Computed values

* Al,Sc-codoped m-Hf0.5Zr0.5O2 (P21/c), 6.25% Al and 6.25% Sc per cation site, compensating V_O on 3.12% of O sites, σ = 0, single SQS configuration, Hf14Zr14Al2Sc2O62: DFT (PBEsol) (remark: not checked against measurements) tr(ε_∞)/3 4.99
* tetragonal (P42/nmc) Hf0.5Zr0.5O2 with Lu on 3.12% of the cation sites and Ta on 3.12% of the cation sites, stress-free, one quasi-random Hf15Zr15LuTaO64 cell: DFT-LDA (remark: not checked against measurements) tr(ε_∞)/3 5.41
* tetragonal P42/nmc phase of HfO2 with Y (12.5% of cation sites) and Si (6.25% of cation sites), charge-balanced by vacancies on 3.12% of the O sublattice, σ = 0, single SQS configuration, Hf26Y4Si2O62: DFT-LDA (remark: not checked against measurements; the tetragonal cell is distorted, and is tetragonal only on average; the cell is held, and may deform if free) tr(ε_∞)/3 4.91
* P21/c monoclinic phase of ZrO2 with Mn dopants at 9.38% of cation sites and charge-neutralizing O vacancies at 4.69% of sites, σ = 0, single SQS configuration, Zr29Mn3O61: hybrid DFT (HSE06) (remark: not checked against measurements) tr(ε_∞)/3 4.40
* polar Pca2₁ phase of ZrO2 with 12.5 cat.% Y and 6.25 cat.% W, σ = 0, single SQS configuration, Zr26Y4W2O64: DFT (PBEsol) (remark: not checked against measurements) tr(ε_∞)/3 5.50
* P42/nmc tetragonal Hf0.5Zr0.5O2, Ca on 3.12% of cation sites, compensating O vacancies on 1.56% of O sites, on a (001) polar-phase template at -2% epitaxial strain, in its own energetically favored orientation, one Zr16Hf15CaO63 quasirandom configuration: DFT (PBEsol) (remark: not checked against measurements) tr(ε_∞)/3 5.32
* P42/nmc tetragonal HfO2, Ba on 3.12% of cation sites, compensating O vacancies on 1.56% of O sites, on a (111) polar-phase template at -1% epitaxial strain, in its own energetically favored orientation, one Hf31BaO63 quasirandom configuration: DFT-LDA (remark: not checked against measurements; the tetragonal cell is distorted, and is tetragonal only on average) tr(ε_∞)/3 5.18
* P42/nmc tetragonal Hf0.5Zr0.5O2, Be on 9.38% of cation sites, compensating O vacancies on 4.69% of O sites, σ = 0, single SQS configuration, Zr15Hf14Be3O61: hybrid DFT (HSE06) (remark: not checked against measurements; the tetragonal cell is distorted, and is tetragonal only on average) tr(ε_∞)/3 4.37
* tetragonal (P42/nmc) HfO2 with Ca on 3.12% of the cation sites and compensating vacancies on 1.56% of the O sites, clamped to the polar phase's (001) plane at -1% biaxial strain, in its own lowest orientation, one quasi-random Hf31CaO63 cell: DFT (PBEsol) (remark: not checked against measurements) tr(ε_∞)/3 5.12
* tetragonal polymorph of ZrO2 (P42/nmc) with germanium replacing 6.25% of the host cations, on a (001) polar-phase template at -2% epitaxial strain, in its own energetically favored orientation, one Zr30Ge2O64 quasirandom configuration: DFT-LDA (remark: not checked against measurements) tr(ε_∞)/3 5.52
* tetragonal polymorph of ZrO2 (P42/nmc) with silicon replacing 6.25% of the host cations, on a (111) polar-phase template at +3% epitaxial strain, in its own energetically favored orientation, one Zr30Si2O64 quasirandom configuration: DFT-LDA (remark: not checked against measurements; the tetragonal cell is distorted, and is tetragonal only on average) tr(ε_∞)/3 5.33
* P42/nmc tetragonal HfO2, Al on 6.25% of cation sites, compensating O vacancies on 1.56% of O sites, on a (111) polar-phase template at -1% epitaxial strain, in its own energetically favored orientation, one Hf30Al2O63 quasirandom configuration: DFT (PBEsol) (remark: not checked against measurements; the tetragonal cell is distorted, and is tetragonal only on average) tr(ε_∞)/3 5.01
* tetragonal (P42/nmc) HfO2 with Al on 12.5% of the cation sites and compensating vacancies on 3.12% of the O sites, clamped to the polar phase's (001) plane at +2% biaxial strain, in its own lowest orientation, one quasi-random Hf28Al4O62 cell: DFT (r2SCAN) (remark: not checked against measurements; the tetragonal cell is distorted, and is tetragonal only on average) tr(ε_∞)/3 4.40
* monoclinic ZrO2, space group P21/c, with In on 12.5% and Ta on 12.5% of cation sites, σ = 0, single SQS configuration, Zr24In4Ta4O64: r²SCAN+rVV10 (remark: not checked against measurements) tr(ε_∞)/3 4.92
* tetragonal (P42/nmc) Hf0.5Zr0.5O2 with Zn on 3.12% of the cation sites and compensating vacancies on 1.56% of the O sites, clamped to the polar phase's (001) plane at 0% biaxial strain, in its own lowest orientation, one quasi-random Zr16Hf15ZnO63 cell: DFT (r2SCAN) (remark: not checked against measurements; the tetragonal cell is distorted, and is tetragonal only on average) tr(ε_∞)/3 4.83
* P42/nmc tetragonal ZrO2 containing 3.12% indium and 3.12% tantalum on the metal sites, σ = 0, single SQS configuration, Zr30InTaO64: DFT (PBEsol) (remark: not checked against measurements) tr(ε_∞)/3 5.58